When a (100) film of BaCoSi2 (about 10 Å thick (on the ordered crystal's own axes), with Ca for the outermost Ba) is calculated with HSE, the mean density of states in a window of roughly ±0.2 eV centred on E_F is 0.394 states/eV per atom.
We ran GGA-PBEsol on the (101) tristrontium aluminate surface (I4/mmm, no. 139) (11.0 Å thick) and found that its theoretical E_g is 2.32 eV. In experiments on bulk Sr3Al2O6 (Pa-3), the band gap is 6.3 eV.
We ran HSE on Ir substituting for Pt in Pt2AgSe4 (I41/amd) (1 in 8) and found that its mean density of states in a window of roughly ±0.4 eV centred on E_F is 0.371 states/eV per atom.
We ran rev-vdW-DF2 on Ta₂ReS₅Se (Cm, no. 8) and found that its mean density of states in a window of roughly ±0.2 eV centred on E_F is 0.388 states/eV per atom.
We ran r²SCAN on a neutral Si vacancy (5-fold site) in CeOsSi3 (I4mm) (25-atom cell, from the pure elements) and found that its defect formation energy is 2.46 eV.
We ran vdW-DF3-opt2 on neutral Al on the La site in LaTiAlGe₂ (I4̄m2, no. 119) (supercell size: 25 atoms) and found that its mean density of states in a window of roughly ±0.4 eV centred on E_F is 0.691 states/eV per atom.
We ran PET-MAD-S 1.6 (machine-learned potential) on the neutral H interstitial in Sc₅Sn₃ (P6₃/mcm, no. 193) (32-atom supercell, Sn-rich conditions) and found that its defect formation energy is -0.55 eV.
We ran r2SCAN+rVV10 on a neutral Al interstitial in In2Al2PAs3 (Amm2) (32-atom cell, from the pure elements) (remark: doubtful: it includes the strain energy of another functional's geometry) and found that its defect formation energy is 3.67 eV.
We ran GGA-PBEsol on Nb₂V₃Al (P6₃/mmc, no. 194) and found that its mean density of states in a window of roughly ±0.4 eV centred on E_F is 1.060 states/eV per atom, its G_VRH is 56.94 GPa, its aggregate Young's modulus Y (VRH) is 154.8 GPa, its stiffness matrix element C11 is 252.5 GPa, its stiffness matrix element C12 is 182.3 GPa and its stiffness matrix element C13 is 110.9 GPa.
We ran GGA-PBEsol on the (101) Ti₅RhSb₂ surface (I4/mcm, no. 140) (9.2 Å thick) and found that its WF is 3.88 eV.
When the (100) Fr₂SnI₄ surface (I4/mmm, no. 139) (9.2 Å thick) is calculated with HISS+SOC, the theoretical direct gap E_g,dir is 1.706 eV.
We ran r²SCAN on the (101̄0) Ti₃Co₂Cu surface (P3̄m1, no. 164) (14.5 Å thick) (remark: doubtful) and found that its specific surface energy is 2.45 J m-2.
We ran r²SCAN on a Bi-for-Sn substitution in dolomite-type BaB₂SnO₆ (substituted fraction x = 1/4) and found that its a-axis length is 5.079 angstrom, its length of lattice vector c is 17.84 angstrom, its ⟨d_NN⟩ (dopant site, 6-fold coordination) is 2.223 angstrom and its change in cell volume per atom is 2.704 %.
We ran HSE12s on the (100) Ti₃CN₂ surface (P4/nmm, no. 129) (7.5 Å thick) (remark: doubtful: it includes the strain energy of another functional's geometry) and found that its specific surface energy is 3.40 J m-2.
We ran HSE on a neutral C vacancy defect in Zr₃CN₂ (P6̄m2, no. 187) (36-atom supercell, referenced to the pure elements) (remark: doubtful: it includes the strain energy of another functional's geometry) and found that its defect formation energy is 0.93 eV.
We ran HSE on MgCoSn (P4/nmm, no. 129) and found that its theoretical E_g is 0.00 eV.